DFT results

formula  symmetry  case  method  computed band gap [eV]
CaSr₈(001)  I4/mmm  11.8-Å-thick slab  BLYP  0.00
In6Al7  R-3m  (10-11) surface, 9.5 Å film  HSE06 hybrid DFT  0.00